{"formula": "Pca2_1 Hf₀.₅Zr₀.₅O₂ (011) slab in vacuum (12 cation layers)", "case": "adsorbed OH⁻/H⁺ pairs at 1 per 37 Å² (anion on the positive face, cation on the negative), alternately stacked Hf and Zr planes, polar direction parallel to c", "xc": "r²SCAN+rVV10", "remark": "not checked against measurements; the bare film is only metastable", "reaction energy relative to the bare film per pair of charges added to the surfaces, with uptake of H₂O (negative if favorable) [eV]": -4.087}
{"formula": "antipolar Pbca ZrO₂ (100) slab in vacuum (6 cation layers)", "case": "indices based on a 10.1 × 5.3 × 5.1 Å unit cell, F substituted for 1 O per 27 Å² on each face, 2 F per O removed", "xc": "HSE06 on r²SCAN+rVV10 geometries", "remark": "not checked against measurements; the bare film is only metastable", "oxygen-to-fluorine substitution energy of the bare film per O replaced by 2 F (reactant HF, byproduct H₂O, negative if favorable) [eV]": -2.420, "change in ionization potential relative to the bare film (from the bulk VBM, averaged over both surfaces) [eV]": 1.32}
{"formula": "Pca2_1 HfO₂ (101) slab in vacuum (8 cation layers)", "case": "c as polar axis, positive polar surface functionalized with NH₂⁻ and negative one with H⁺, areal density 1 per 36 Å² each", "xc": "one-shot HSE06 on r²SCAN+rVV10 orbitals and geometries", "remark": "not checked against measurements; the bare film is only metastable", "reaction energy relative to the bare film per pair of charges added to the surfaces, with uptake of NH₃ (negative if favorable) [eV]": -2.432}